Formula, Space group, Case, Functional, Result
As3Ca2ClO12Pb3, "P63/m, No. 176", -, DFT-r2SCAN, shear modulus (VRH average) 26.90 GPa; Young's modulus (Voigt–Reuss–Hill average) 71.21 GPa; elastic modulus C11 100.2 GPa; elastic modulus C12 36.30 GPa; elastic modulus C13 52.68 GPa; elastic modulus C33 134.0 GPa
GaRu2W, "P4/mmm, No. 123", -, DFT-r2SCAN, volume 14.1 Å³ per atom
LuRhSn, P-62m, -, HSE12s, calculated VBM–CBM gap 0.00 eV
La2OS2, "Ibam, No. 72", "phosphorus substitutional on oxygen, 1 in every 6 substituted", DFT-PBEsol, ΔE_sub 6.53 eV
HfPd6Ti2Zr3, "Cmmm, No. 65", -, DFT-r2SCAN, volume 17.5 Å³ per atom
BiMg5Rh4, "P4/mmm, No. 123", "nickel substitutional on rhodium (14-fold site), 1 in every 16 substituted", DFT-r2SCAN, ΔE_sub 0.63 eV
CoPSe, "P21/c, No. 14", -, r2SCAN+rVV10, volume 14.7 Å³ per atom
Ti2GaC MAX phase, P63/mmc, "Se substituting for C, 1 in 8", DFT-HSE06, density of states within about 0.4 eV of the Fermi energy 0.303 states/eV per atom
ordered GeSe0.5Te0.5, "R3m, No. 160", -, DFT-PBEsol, softest optical mode frequency at q = 0 (negative if unstable) 68.04 cm-1
MoSeTe, Pnnm, "sheet, 3 layers", HSEsol, CBM depth below vacuum 3.90 eV
Al5NiPd4, "P4/mmm, No. 123", "(110) face, film thickness 6.3 Å", r2SCAN+rVV10, density of states within about 0.2 eV of the Fermi energy 0.401 states/eV per atom
chalcopyrite Ga0.5Al0.5As, "I-42d, No. 122", "(110) face, film thickness 14.0 Å", DFT-HSE06, calculated min. direct gap 2.015 eV
IrLaSn3, "I4mm, No. 107", -, DFT-PBEsol, softest optical mode frequency at q = 0 (negative if unstable) 61.79 cm-1
ordered Cd0.6Zn0.4Se0.2Te0.8, "F222, No. 22", "antimony substitutional on tellurium (next to 2 Cd and 2 Zn), 1 in every 12 substituted", DFT-PBEsol, ΔE_sub 1.53 eV
ordered LaCoGe0.5Si0.5, "P4mm, No. 99", -, DFT-r2SCAN, incompressibility 54 GPa
Al4In2N3P3, "Cm, No. 8", -, DFT-PBEsol, density of states within about 0.4 eV of the Fermi energy 0.130 states/eV per atom; shear modulus (VRH average) 39.34 GPa; Young's modulus (Voigt–Reuss–Hill average) 104.6 GPa; Poisson's ratio (Hill) 0.329; HV (empirical estimate) 5.940 GPa
CsFS2Th, "P21/m, No. 11", "(010) face, film thickness 4.2 Å", v2-sregTM, CBM depth below vacuum 2.16 eV
SbSe2, "C2/m, No. 12", -, r2SCAN+D3(BJ), heat of formation -0.24 eV/atom
USbS, P4/nmm, "(100) surface, 6.0 Å film", DFT (LDA), net spin moment 0.73 μ_B/atom
Ba9Ca2Sr, "P4/mmm, No. 123", -, WC, density of states within about 0.4 eV of the Fermi energy 1.096 states/eV per atom
S2Se4Zr3, "P3m1, No. 156", "phosphorus substitutional on sulfur (site 2 of 2), 12.5% P substitution", HSE06+D3(BJ), calculated largest eigenvalue gap in the neighborhood of the Fermi level 0.856 eV; calculated energy separation between the highest filled and lowest empty states 0.000 eV
Sn2TmZn, "P4/nmm, No. 129", -, PBEsol+U, net spin moment 0.27 μ_B/atom
Be17Hf2, R-3m, "Ta substituting for Hf, 1 in 4", DFT-HSE06, ΔE_sub 0.40 eV
Cl4NV, "P-1, No. 2", "neutral chlorine-on-nitrogen antisite defect, 36 atoms per supercell", r2SCAN+D3(BJ), net spin magnetic moment per cell 2 Bohr magnetons; highest spin magnetic moment among all atomic sites 1.749 Bohr magnetons